Calculated properties

r²SCAN+rVV10 predicts that Ce₃Li₃PaSe₈ [R3̄m, rhombohedral] has an effective mass of conduction electrons within the a–b plane of 1.9 m0 and an effective mass of electrons along the crystallographic c axis of 1.1 m0.
DFT (r2SCAN) gives KNO₃ phase IV [Pnma, orthorhombic] an electron effective mass along the b axis of 3.9 m0, an effective mass of electrons along the crystallographic c axis of 32 m0 and an electron effective mass along [100] of 37 m0.